| crystal | space group | functional | result |
|---|---|---|---|
| Cd₃Zn₂SeTe₄ | I4̄m2 | PET-OMat-S+D3(BJ) (machine-learned potential) | elastic tensor component C44 21.20 GPa; VRH Poisson's ratio 0.343; aggregate compressional wave velocity VP 3.389 km s⁻¹; transverse elastic wave velocity in the polycrystal 1.656 km s⁻¹; ΘD (elastic) 176.9 K |
| Al₃NPAs | P3m1 | GGA-PBEsol | elastic tensor component C44 38.17 GPa; VRH Poisson's ratio 0.320; HV (empirical estimate) 5.776 GPa; aggregate compressional wave velocity VP 6.747 km s⁻¹; transverse elastic wave velocity in the polycrystal 3.474 km s⁻¹; ΘD (elastic) 445.8 K |
| CaAuHg₃ | I4mm | PET-OMat-S (machine-learned potential) | elastic tensor component C44 11.29 GPa; VRH Poisson's ratio 0.417 |
| In₃Ga₅Sb₈ | R3m | PET-OMAD-S (machine-learned potential) | elastic tensor component C44 19.80 GPa; VRH Poisson's ratio 0.276; HV (empirical estimate) 3.439 GPa; aggregate compressional wave velocity VP 3.619 km s⁻¹; transverse elastic wave velocity in the polycrystal 2.013 km s⁻¹; ΘD (elastic) 212.9 K |